Formula & Space group & System & Theory & Share of the equilibrium shape on {311} [%] \\
\hline
Hf₃ZrC₃N & Pm3̄m, #221 & face: (3 1 1) & r²SCAN & 0.0 \\